Computed values

interstitial H in amorphous Sn-Zn oxide (Sn:Zn = 1:1) (155-atom sample no. 5) was studied in r2SCAN (remark: a learned potential made the glass; not checked against measurements; the RPA puts such levels lower in energy), where its level depth EC − ε(+1/-1) with each charge at its own most stable site (charge -1 limited to the hydride form) equals -1.11 eV and its energy of the conduction band minimum relative to the (+1/-1) transition level, between each charge state's most favourable site equals -0.80 eV.
the gas-phase silylation Hf(N(CH3)2)3Cp + SiH4 → Hf(N(CH3)2)2(SiH3)Cp + HN(CH3)2 was studied in transition-state theory with Eckart tunneling on ωB97M-V//ωB97X-D3(BJ) (remark: not checked against measurements), where its log10 of the per-collision reaction probability at 100 °C in the high-pressure limit equals -21.5, its log10 of the per-collision reaction probability at 200 °C in the high-pressure limit equals -18.0, its log10 of the per-collision reaction probability at 300 °C in the high-pressure limit equals -15.6 and its log10 of the per-collision reaction probability at 400 °C in the high-pressure limit equals -13.9.
CH3OH* + F* → CH3O* + HF* over Rh(111) at an F precoverage of 9.9 per nm² (1.01 nm² surface supercell) was studied in rev-vdW-DF2 (remark: this method missed its lab check on clean surfaces' barriers), where its ETS − EIS, with the reactants adsorbed separately as the initial state equals 0.75 eV.
Within HSE06, a Hf atom (bonded to 6 O at 1.96 to 2.44 Å; 4.1 Å into the amorphous HfO2 from the SiO2/HfO2 interface nearest the channel's lower face) in a stack of HfO2/SiO2/Si(001) stack with La doping in the dielectric (remark: one small model of the interface) is found to have a ground-state IAO charge of Hf of 1.58 e.
Within LAK on r2SCAN geometries, an O atom (bonded to 3 In and 1 Ga; 2.84 Å from the defect) at an O vacancy holding one H (charge -1; as H on metal; the missing O was bonded to 2 In and 1 Ga; nearest metals Ga at 1.9 Å, In at 2.1 Å, In at 2.3 Å, In at 3.2 Å and Ga at 3.3 Å) in In-Ga-O in the amorphous phase (In:Ga at. ratio 2:1) (remark: such values missed their lab check; a learned potential made the glass; metals trap two of the electrons, and in HSE06 such forms are almost never as stable as charge +1) is found to have an electric quadrupole coupling constant C_Q of the O-17 nucleus of -0.97 MHz.
Within transition-state theory on r2SCAN+rVV10, the reaction NH2N(CH3)2(g) → NH2* + N(CH3)2* (dissociative adsorption; NH2 goes to the N rest atom and N(CH3)2 to the Al adatom) at an adatom and the nearest rest atom (bare Al and bare N) on clean Al-adatom AlN(000-1)-(2×2) surface (surface cell area 1.00 nm²) (remark: this method missed its lab check on barriers) is found to have a log10 r (r in s⁻¹ per free site), from the gas phase at 1 Torr and 1600 °C of 4.3, a lg(k/s⁻¹), adsorbed state → TS, at 1100 °C of 8.1, a lg(k/s⁻¹), adsorbed state → TS, at 1350 °C of 8.9 and a lg(k/s⁻¹), adsorbed state → TS, at 1600 °C of 9.5.
The etch step (*C)3Si• + C2F6(g) → (*C)3SiF + CF3(CF2)(g) (the dangling bond taking F from C2F6) on (0001) face of 4H-SiC with one hydrogen atom bonded to every surface silicon atom (0.98 nm² supercell) was studied in r2SCAN+rVV10 (remark: on the hexagonally stacked one of this polytype's two terraces), where its slab HOMO energy vs. vacuum before the reaction step equals -5.37 eV, its E_LUMO − E_vac of the slab before reaction equals -3.63 eV and its transition-state shift in the cell's outward dipole moment, referenced to the surface before the step equals 0.05 e Å.
Within HSE06-D3(BJ) on r2SCAN+rVV10 geometries, one CO molecule on free-standing monolayer 1H-MoS2 with a hole of one ring (three Mo and three S columns) (chemisorbed) (remark: one such state, which may not be the lowest) is found to have a net spin magnetisation of 0.00 μB, a largest absolute site moment pointing against the main moment, in its PAW sphere of 0.88 μB, a maximum local moment magnitude, PAW-sphere integrated of 1.12 μB and a calculated gap between the highest occupied and lowest unoccupied states at Γ for a sheet supercell of 72 atoms of 0.73 eV.
Within DD-PBE0 on HSE06 geometries, the Sn_Hf–Ta_Hf complex in monoclinic HfO2 (charge 0, spin 1/2, about C1 symmetry, nucleus: Hf with 7 O at 2.05 to 2.24 Å, 3.96 Å from the atom with the most spin) (remark: hardly checked against measurements for such a metal; this charge is never the stable one; the isotropic part lacks core polarization) is found to have a ¹⁷⁷Hf isotropic hyperfine parameter a_iso of 7.24 MHz and a ¹⁷⁷Hf anisotropic hyperfine parameter b (A∥ = a + 2b) of 0.73 MHz.
N on B's site in BN (F-43m) (net spin 1 μB at charge -1 and 0 μB at charge -2, in a metastable form at charge -1) was studied in DD-r2SCAN (remark: such values missed their lab check), where its free-to-bound emission linewidth at 0 K (hole capture in charge state -2) equals 0.59 eV.
the reaction SiH3CH3* → CH3* + SiH3* on Co/Si-terminated CoSi(100) precovered with 2.6 acac per nm² (1.56 nm² cell, acac: acetylacetonate) was studied in harmonic transition-state theory on RPBE//rev-vdW-DF2 (remark: no saddle, and the path may rise further), where its log10 kb (s⁻¹ per site, unit coverages) at 300 °C equals 11.1 and its log10 of the probability of reaction per impinging gas molecule at 300 °C, provided the layer does not block it equals -19.1.
The band of the C-H stretch of CH3 bonded to N (the lower in wavenumber of 2 such; one mode per cell) at the reacting site after the step SiMe3(NMe2) → SiMe3* + NMe2* on clean InP(110) (1.5 nm² supercell) was studied in rev-vdW-DF2 (remark: not checked against measurements; the product may have lower forms), where its out-of-plane IR intensity per cell equals 13 km/mol.
Within LAK on r2SCAN geometries, a Ga atom (bonded to 4 O at 1.84 to 1.92 Å) in In-Ga-O in the amorphous phase (In:Ga at. ratio 1:5) (sample 5, generated by quenching, no defect introduced) (remark: such values missed their lab check; a learned potential made the glass) is found to have a ⁷¹Ga quadrupolar coupling constant C_Q of 20.1 MHz.
Within r2SCAN+rVV10//rev-vdW-DF2, the fragmentation of adsorbed SiH2Cl2 into adsorbed SiHCl2 and one hydrogen adatom on the Si-terminated (111) face of C54 TiSi2 precovered with iodine at an areal density of 5.9 atoms/nm² (1.36 nm² surface supercell) (remark: the same calculation in rev-vdW-DF2 missed its lab check on clean surfaces' barriers; the surface itself rearranges; the layer rearranges into a lower form than its reference; the layer has a lower arrangement that the search missed; counts from the reactant's rearranged layer; the top may be too high, as its layer is in a higher form than the reactant's) is found to have an Ea from the adsorbed reactant of 1.12 eV.
Within r2SCAN with semicore states, an O atom (bonded to 1 In and 2 Ga at 1.86 to 2.20 Å) in In-Ga-O in the amorphous phase (In:Ga at. ratio 1:1) (sample 6, generated by quenching, no defect introduced) (remark: such values missed their lab check; a learned potential made the glass) is found to have an electric quadrupole coupling constant C_Q of the O-17 nucleus of 4.49 MHz.
Within harmonic transition-state theory on optB88-vdW//rev-vdW-DF2, the reaction Ru(MeCp)2* → Ru(cyclo[C(CH2)CHCHCHCH])(MeCp)* + H* on Ru(0001) precovered with 10.1 H per nm² (1.59 nm² surface supercell) (remark: the same calculation in rev-vdW-DF2 missed its lab check on clean surfaces' barriers; the search may have missed a lower arrangement of the layer; may be too fast, as any rise to the separated fragments isn't counted) is found to have a log10 kf(200 °C) in s⁻¹ of 6.9, a log10 kf(300 °C) in s⁻¹ of 8.0 and a log10 kf(400 °C) in s⁻¹ of 8.7.
Within PBEsol in Quantum ESPRESSO on r2SCAN+rVV10 geometries, a shorted metal-ferroelectric-metal structure of Pca2_1 Hf0.5Zr0.5O2(001) with Pd(111) as top and bottom electrodes (film thickness 8 cation planes, chemically ordered alloy, face-centered cubic palladium strained in-plane to match the film, atomically sharp interfaces, single-domain state, P measured from cubic fluorite) (remark: the same calculation in HSE06 missed its lab check; the electrode is strained by up to 5.4%) is found to have a Schottky barrier for electrons ΦBn (P away from the contact) of 2.07 eV, an n-type Schottky barrier with polarisation pointing towards the interface of 2.71 eV, a p-type Schottky barrier with polarisation pointing away from the interface of 1.98 eV and a hole Schottky barrier height with polarization pointing toward the interface of 1.34 eV.
Within HSE06, Be on C's site next to a vacancy of C in C (Fd-3m) (charge -2, spin 1, about C3v symmetry, nucleus: C with 4 C at 1.52 to 1.56 Å, 1.52 Å from the atom with the most spin, mean of 3 alike) is found to have a smallest-magnitude principal value of the ¹³C hyperfine tensor of -7.65 MHz, a ¹³C hyperfine tensor eigenvalue with the second-largest absolute value of -9.29 MHz, a principal ¹³C hyperfine coupling constant of largest magnitude of -9.48 MHz and a core-polarization contribution to the ¹³C isotropic hyperfine coupling constant of 1.09 MHz.
Within detailed balance with unit sticking on RPBE//rev-vdW-DF2, Al(CH3)F2 on aluminum-terminated D0₂₃-structured ZrAl3(110) (remark: the same calculation in rev-vdW-DF2 missed its lab check on binding energies) is found to have a log10(k_des/s⁻¹) at 200 °C of 3.7, a log10(k_des/s⁻¹) at 300 °C of 6.1 and a log10(k_des/s⁻¹) at 400 °C of 7.7.
V_O near the Al2O3/Si(001) interface (2.3 Å into amorphous Al2O3 from interface 2, the lower (001) face of Si against Al2O3, site bonded to 3 Al) was studied in HISS (remark: one site in one model; includes a wider rearrangement of the stack; not converged with the cell's size; a lower structure may be missing; the same calculation in HSE06 missed its lab check), where its energy of the +2/+1 charge transition level above the valence-band maximum of silicon equals 1.05 eV.
Within DD-r2SCAN, the Si_Al–Si_Al complex in θ-Al2O3 (C2/m) (charge-state-specific ground-state geometry) (remark: not checked against measurements) is found to have a P_min (q = 0), lowest principal value of the elastic dipole tensor Pij (P > 0 for expansion) of -13.9 eV, an intermediate eigenvalue of the elastic dipole tensor in charge state 0 (positive for lattice expansion) of -1.0 eV and a largest principal value of the elastic dipole tensor in charge state 0 (positive for lattice expansion) of 4.4 eV.
Ar_i in TiAl3 (I4/mmm) (Ar replaces Al and the displaced Al goes off-lattice (lowest-energy site), 4 Ti/8 Al neighbours, vs. Ar gas) was studied in RPBE on rescaled r2SCAN geometries (remark: not checked against measurements; the lowest interstitial has a host atom off its site, which may take a high barrier to reach; in the undisturbed crystal it would dissolve less, bind to vacancies much more strongly and perhaps move faster), where its solution energy E_sol excluding zero-point energy equals 8.34 eV and its heat of solution with the ZPE correction calculated in r2SCAN equals 8.37 eV.
Within r2SCAN, C on O's site next to N on O's site in monoclinic ZrO2 (P21/c) (charge +1, at a 3-fold site of O, C1 symmetry) is found to have a C-N bond distance at the defect site of 1.276 Å and a total magnetic moment (spin contribution) of 0 μB.
The reaction H(surface) + HI(g) → I(surface) + H2(g) on H-terminated Si(110) (one H per top Si atom) with 2.4 H per nm² replaced by I (surface unit cell of 1.25 nm²) was studied in r2SCAN+rVV10 (remark: this method missed its lab check on metals), where its mean reaction energy between zero coverage and this coverage equals -0.89 eV and its average ΔE of reaction over the coverage range from 0.8 per nm² to the present coverage equals -0.89 eV.
Within r2SCAN, RuSi (Pm-3m) (pure shear stress on the (123) plane in the [-1-11] direction) (remark: past the first instability in r2SCAN) is found to have a shortest Ru–Ru bond length at peak stress among bonds present in the unstrained crystal of 2.8 Å, a largest separation of initially neighboring ruthenium atoms at the highest stress reached of 3.22 Å, a shortest Si–Si bond length at peak stress among bonds present in the unstrained crystal of 2.8 Å, a largest separation of initially neighboring silicon atoms at the highest stress reached of 3.22 Å, a minimum Ru–Si distance at maximum stress among atoms that are neighbors in the unstrained crystal of 2.43 Å and a d_max(Ru–Si) at peak stress over pairs that are neighbors at zero strain of 2.73 Å.
Within HSE06, Ir_i in ZB GaAs (charge +2, spin 1/2, about Cs symmetry, nucleus: As with 1 Ir at 2.44 Å and 3 Ga at 2.48 Å, 2.44 Å from the atom with the most spin) (remark: the isotropic part lacks core polarization; in a test radical the isotropic part was over 25% off the all-electron value) is found to have a smallest-magnitude principal value of the ⁷⁵As hyperfine tensor of 83.3 MHz, an intermediate-magnitude principal value of the ⁷⁵As hyperfine tensor of 89.0 MHz and a ⁷⁵As principal hyperfine coupling constant of largest magnitude of 212 MHz.
gaseous As2H4 (name: diarsane) was studied in binary-encounter-Bethe (BEB) theory on G0W0 levels//ωB97X-D3(BJ) (remark: this method missed its lab check), where its peak electron-impact TICS equals 10.4 Å².
the post-reaction complex for the gas-phase ligand metathesis WF6 + Ga(CH3)3 → W(CH3)F5 + Ga(CH3)2F (singlet state) was studied in r2SCAN-D4//ωB97X-D3(BJ) (remark: not checked against measurements), where its relative enthalpy at 298 K (vs. separated reactants) equals -66.2 kJ mol⁻¹.
An O atom (bonded to 2 In and 1 Ga; 3.32 Å from the defect) at an O vacancy (charge 0; the missing O was bonded to 1 In and 2 Ga; nearest metals Ga at 1.5 Å, Ga at 1.7 Å, In at 2.7 Å, Ga at 3.3 Å and Zn at 3.6 Å) in amorphous mixed oxide of indium, gallium and zinc in the atomic proportions 3:2:1 was studied in r2SCAN (remark: not checked against measurements; a learned potential made the glass; with the core hole its sign may differ), where its initial-state ΔBE(O 1s) vs. the O mean in the defect-free film equals 0.04 eV and its initial-state ΔBE(O 1s) vs. the same atom without the defect equals -0.14 eV.
Within r2SCAN+rVV10//rev-vdW-DF2, the reaction ScCp2Cl* → Sc(cyclo[CCHCHCHCH])CpCl* + H* on Al/Sc-terminated Al3Sc(111) precovered with 3.4 CH3CH(CH2)CH3 per nm² (2.03 nm² surface supercell) (remark: the same calculation in rev-vdW-DF2 missed its lab check on clean surfaces' barriers; it binds differently on the clean surface) is found to have a transition-state energy relative to that on the clean surface, both referenced to the gas phase of 1.89 eV.
Within rev-vdW-DF2, an ordered monolayer of the amine C12H27N (R-NH2 → RNH2*, R = dodecyl) on clean Ir(111) single-crystal surface (molecular coverage 3.93 nm⁻², 1 per periodic cell) (remark: this kind of calculation missed its lab check; such changes were mostly too negative) is found to have a work-function modification Δϕ due to the coating of -3.12 eV.
In migration by the vacancy mechanism in NbB2 (P6/mmm) (on Nb's site, paired with a vacancy of Nb) was studied in r2SCAN (remark: not checked against measurements; the ideal crystal is unstable in this method), where its solute–vacancy binding energy (positive = attractive) equals 0.20 eV.